First-principles data

- Ge(100)-(2×1) with 0.5 ML SH and 0.5 ML H (one of each on every dimer, SH all on one side of the row), band of the S-H stretch of weakly hydrogen-bonded SH bonded to Ge (one mode per cell) at the reacting site after the step S-H* + SiMe3(NMe2) → S-SiMe3* + HNMe2, simulation cell of 1.3 nm²: r2SCAN+rVV10 (remark: the product may have lower forms) harmonic vibrational wavenumber ν̃ 2531 cm⁻¹, harmonic frequency ω of the deuterated analog (D for H) 1818 cm⁻¹
- SiO2(101) (α-cristobalite, 4.9 single silanols/nm²), band of the twist of CH2 bonded to C and O (the lower in wavenumber of 2 such; one mode per cell) at the reacting site after the step O-HfCl3* + glycol → O-HfCl2(OCH2CH2OH)* + HCl (earlier: HfCl4 binds at O-H and loses Cl as HCl), simulation cell of 1.6 nm²: r2SCAN+rVV10 (remark: such values missed their lab check in r2SCAN+rVV10; the product may have lower forms) harmonic vibrational wavenumber ν̃ 1249 cm⁻¹
- OH-functionalized Si(111) surface with one group bonded to each top-layer Si, gain peak (mostly the antisymmetric deformation of CH3 bonded to Si) in the infrared difference spectrum (after less before, reacting groups only, field normal to the surface, 20 cm-1 line width) of the step O-H* + SiMe3(NMe2) → O-SiMe3* + HNMe2, simulation cell of 1.2 nm²: r2SCAN+rVV10 (remark: an idealized termination; the product may have lower forms) harmonic vibrational wavenumber ν̃ 1471 cm⁻¹
- 4H-carborundum, C-N pair (C(Si)–N(C)), 4H polytype, charge 0, Cs symmetry, local vibrational mode: the 3rd highest of 3, mostly of atoms other than the defect's C and N, in a phonon gap: RPBE at r2SCAN's lattice (remark: its lab check passed, but had no case like this) ω_harm 701 cm⁻¹
- amorphous InGaZnO4 surface model (OH coverage = 6.9 nm⁻²), band of the rock of CH2 bonded to C and Zn (mixed with the rock of CH3 bonded to C; one mode per cell) at the reacting site after the step O-H* + ZnEt2 → O-ZnEt* + C2H6, simulation cell of 1.2 nm²: DFT (PBEsol) (remark: such values missed their lab check in r2SCAN+rVV10; one small patch, and a learned potential made the glass; the product may have lower forms) harmonic vibrational wavenumber ν̃ 614 cm⁻¹
- zinc-blende ZnS(110) slab bearing two intact H2S, one SH and one H for every three surface Zn atoms, band of the rock of CH3 bonded to Si (mixed with the antisymmetric Si-C stretch of CH3 bonded to Si; the 2nd highest in wavenumber of 3 such; 2 modes per cell) at the reacting site after the step S-H* + SiMe3(NMe2) → S-SiMe3* + HNMe2, simulation cell of 1.2 nm²: rev-vdW-DF2 (remark: the product may have lower forms) mean harmonic wavenumber weighted by IR intensity 758 cm⁻¹
- tetragonal SrTiO3 (space group I4/mcm), Al on Ti's site next to interstitial H, charge 0, C1 but nearly Cs symmetry, local vibrational mode: the 3rd highest of 3, a bend or wag of H across its bond to O: HSE06 at r2SCAN's lattice (remark: the perfect host has unstable modes in r2SCAN; may lie within the host's longitudinal optical band) ω_harm 885 cm⁻¹
- cubic yttrium sesquioxide, Si-O pair (Si(Y)–O(i)), charge -1, C1 symmetry, local vibrational mode: the highest of 5 found about its light atoms, mainly a stretch of Si-O: PBEsol at r2SCAN's lattice (remark: its lab check passed, but had no case like this) ω_harm 904 cm⁻¹